Simulation summary

decomposition of adsorbed Al(CH3)2BrCl to adsorbed Al(CH3)BrCl and adsorbed CH3 on Al/Sc-terminated Al3Sc(111); rev-vdW-DF2 (remark: this method missed its lab check; only an estimate, as no saddle converged); forward activation barrier from the adsorbed reactant 0.59 eV
B3 AlAs, Sr atom occupying an Al lattice site; DD-RSH-CAM (remark: this method missed its lab check on levels); 0–0 transition energy for electron capture starting from charge state 0 1.29 eV; dFC (electron capture, initial charge state 0) 0.34 eV; ⟨ħω⟩ (e⁻ capture, initial q = 0) 28 meV; classical electron capture barrier ΔEb (initial charge 0) 0.66 eV; free-to-bound emission peak (radiative electron capture, initial q = 0) 0.95 eV; emission FWHM at 300 K for electron capture in charge state 0 0.33 eV
amorphous InGaZnO4 generated with a cooling rate of 270 K/ps, H atom (neighbours Ga at 1.72 Å (which has 4 O), In at 1.97 Å (4 O); nearest O at 2.45 and 2.48 Å) at interstitial H (charge -1; as H on metal; nearest metals Ga at 1.7 Å, In at 2.0 Å, In at 2.7 Å, Ga at 3.1 Å and Ga at 3.1 Å); LAK on r2SCAN geometries (remark: such values missed their lab check, which had only other elements; a learned potential made the glass; usually not the lowest form at this charge); nuclear quadrupole coupling constant C_Q of ²H 0.075 MHz; EFG tensor asymmetry 0.06
pair of neutral Mn and Ga atoms in vacuum, lowest electronic state found, relative to the separate atoms; scalar-relativistic LDA (remark: not checked against measurements); interaction energy ΔE_int at 0.6 Å 658.4 eV; interaction energy ΔE_int at 0.7 Å 385.6 eV; interaction energy ΔE_int at 0.8 Å 237.0 eV; interaction energy ΔE_int at 0.9 Å 146.5 eV; interaction energy ΔE_int at 1 Å 90.67 eV; interaction energy ΔE_int at 1.1 Å 56.83 eV
initially bare α-quartz SiO2(0001), closed by siloxane bridges, after replacing 2.8 O per nm² by 2 F each, 1.44 nm² cell; HSE06//r2SCAN+rVV10 (remark: a rebuilt layer, which a real surface needn't reach); E_VBM − E_vac for the upper half of the slab -10.01 eV; conduction band minimum of the slab's upper half relative to vacuum -1.75 eV
polar orthorhombic HfO2 (space group 29) with a cation-site Sn fraction of 12.5%, stress-free, one quasi-random Hf28Sn4O64 cell, uniform polarization reversal with oxygen crossing the cation planes, through Pbcm; HSE06 on r2SCAN+rVV10 geometries; theoretical energy band gap (at the transition state) 5.36 eV
amorphous Ta2O5 with 4.7 OH/nm², MoOCl4 adsorbed, 1.27 nm² cell; optB88-vdW//r2SCAN+rVV10 (remark: not checked against measurements; includes a surface proton's move; one patch of a glass that a learned potential made; the slab has a lower form); molecular ΔE_ads (negative for binding) -1.65 eV
TiCpN adsorbed on N/Ti-terminated TiN(100); optB88-vdW//rev-vdW-DF2 (remark: the same calculation in rev-vdW-DF2 missed its lab check); reaction energy to form it from solid titanium and gaseous CH4, NH3 and H2 4.06 eV
gas-phase ion-pair formation e⁻ + Hacnac → CH3NHC(CH3)CHCO⁺ + CH3⁻ + e⁻, parent molecule: 4-methylamino-3-penten-2-one; ωB97M-V//ωB97X-D3(BJ) (remark: not checked against measurements); Eth (thermochemical, 0 K) 9.04 eV
decomposition of adsorbed BH2OH to adsorbed BH2 and adsorbed OH on the Mo(110) surface; harmonic transition-state theory on RPBE//rev-vdW-DF2; log10 k_fwd (s⁻¹) at 200 °C 5.6; log10 k_fwd (s⁻¹) at 300 °C 7.0; log10 k_fwd (s⁻¹) at 400 °C 8.0; log10 kb (s⁻¹ per site, unit coverages) at 300 °C 4.4; log10 γ at 300 °C, γ = reaction probability per gas-surface collision 0.0
θ-CuAl2 in I4/mcm, vanadium (V, which isn't a vacancy) on Cu's site; r2SCAN (remark: not checked against measurements); lowest principal value of the force dipole tensor (positive when it dilates the crystal) 3.5 eV; intermediate principal elastic dipole component (sign convention: positive = expansive) 5.4 eV; largest principal value of the elastic dipole tensor (positive for lattice expansion) 5.4 eV
SiF3CH3 adsorbed on Si-terminated Mo3Si(110); rev-vdW-DF2; change in zero-point energy upon adsorption 0.01 eV; net charge of the adsorbed species by Bader analysis -0.07 e; change in work function due to adsorption of one adsorbate per 1.35 nm² -0.06 eV; maximum harmonic vibrational wavenumber of the adsorbate 3035 cm-1
interstitial H near the SiO2/Si(110) interface, 5.2 Å into the amorphous SiO2 from interface 2, bonded to 1 O at charge +1, bonded to 1 Si at charge -1, Fermi level at the VBM of Si, against H2 molecules; HSE06 (remark: one site in one model; a lower state of another sort isn't counted; not checked against measurements); ΔEf, charge state 0 2.42 eV
amorphous HfO2 with 6.7 OH per nm², reaction O-H* + Hf(MeCp)2Me2 → O-Hf(MeCp)Me2* + MeCpH (Hf(MeCp)2Me2 = dimethylbis(methylcyclopentadienyl)hafnium) at a full inhibitor layer of bis(dimethylamino)dimethylsilane (bound by SiMe2(NMe2)2 + H* → SiC4H12N* + C2H7N; 1.7 per nm²), 1.19 nm² cell; r2SCAN+rVV10 (remark: a surface atom is drawn up, over an unknown barrier; an unconfirmed saddle; one patch of a glass that a learned potential made); Bader atomic charge of the O atom taking part in the reaction, at the transition state -1.30 e; Bader atomic charge of the H atom taking part in the reaction, at the transition state 0.40 e; Bader atomic charge of the Hf atom taking part in the reaction, at the transition state 2.31 e; Bader atomic charge of the C atom taking part in the reaction, at the transition state -0.20 e
gas-phase dissociative ionization e⁻ + nBuSH → nPr + CH2SH⁺ + 2 e⁻, parent molecule: 1-butanethiol; r2SCAN-D4//ωB97X-D3(BJ) (remark: not checked against measurements); Eth (thermochemical, 0 K) 10.83 eV
gas-phase reaction Si(NiPr2)(OMe)3 → SiH(OMe)3 + iPrN=CMe2; ωB97M-V//PBE0-D3(BJ) (remark: not checked against measurements); enthalpy of activation at 298 K (one step) 285.6 kJ mol⁻¹; ΔG‡ (298 K, 1 bar), one step 292 kJ mol⁻¹; ΔG‡ (500 K, 1 bar), one step 295 kJ mol⁻¹; ΔG‡ (700 K, 1 bar), one step 296 kJ mol⁻¹
reaction NiCp(NO)(g) + SiH2Cl2(g) → NiSi(s) + 2/3 CpH(g) + 1/3 C2H2(g) + CO(g) + 1/6 H2(g) + 1/2 N2(g) + 2 HCl(g); ωB97M(2) with measured sublimation enthalpies and rev-vdW-DF2's formation energy of the solid (remark: the same calculation in ωB97M-V missed its lab check); reaction enthalpy at 298 K -0.09 eV
short-circuited Pt(001)/PbTiO3(001)/Pt(001) capacitor with a tetragonal P4mm film, 17 cation planes thick, ending in PbO, fcc Pt strained to fit the film, abrupt single-domain model, with Ca in place of all the outermost cations at its top interface, polarized toward the top interface, at the interface that the polarization points toward; r2SCAN+rVV10 (remark: not checked against measurements); areal density of Ca(film)–Pt(electrode) contacts 6.6 per nm²; d_min(Ca_film–Pt_electrode) 2.77 angstrom; average Ca(film)–Pt(electrode) bond length 2.77 angstrom
TiSi2 in Fddd, randomly placed C atoms on Si sites, 11.9 per 100 lattice sites, or 18% of the Si sites, atoms at rest, averaged over directions; r2SCAN + Kubo-Greenwood on PBEsol geometries (remark: not checked against measurements; the lattice partly rebuilt itself on relaxing); ρ_res 167 μΩ·cm; residual resistivity per unit defect concentration 14 μΩ cm per % of sites
WO2I adsorbed on W(110); rev-vdW-DF2 (remark: this method missed its lab check; some starts fell apart, so it may be short-lived); chemisorption or physisorption energy (negative if bound) -5.46 eV; reaction energy to form it from solid tungsten and gaseous HI, H2O and H2 -3.67 eV
cristobalite-like GeSe2 in I-42d, No. 122, P interstitial; DD-RSH-CAM (remark: a lower state may be missing; a further charge may be stable; this method missed its lab check); most positive thermodynamically stable charge state 1 e
Zn,O-codoped wurtzite GaN with 8.33% of the cation sites occupied by Zn and 8.33% of the anion sites by O, stress-free, one quasi-random Ga44Zn4N44O4 cell; r2SCAN (remark: not checked against measurements); open-circuit longitudinal sound velocity along the c axis 7.96 km/s
pair of neutral Li and S atoms in vacuum, lowest electronic state found, relative to the separate atoms; scalar-relativistic CCSD(T) (remark: not checked against measurements); interaction energy ΔE_int at 0.05 Å 9863.1 eV; interaction energy ΔE_int at 0.07 Å 6308.0 eV; interaction energy ΔE_int at 0.1 Å 3763.8 eV; interaction energy ΔE_int at 0.125 Å 2651.0 eV; interaction energy ΔE_int at 0.15 Å 1961.8 eV; interaction energy ΔE_int at 0.25 Å 806.2 eV
SiH3(NMe2) adsorbed on Si0.5Ge0.5(100), with OH on each dimer's Si and H on its Ge, on alternate sides of the row, coverage 0.82 per nm², intact; r2SCAN+rVV10 (remark: one random arrangement of the alloy); shortest donor-H-to-acceptor distance in O-H···N hydrogen bonds from the surface 1.66 angstrom; maximum adsorption-induced Si–N bond length change 0.046 angstrom; maximum adsorption-induced Si–H bond length change -0.020 angstrom; maximum adsorption-induced C–N bond length change 0.015 angstrom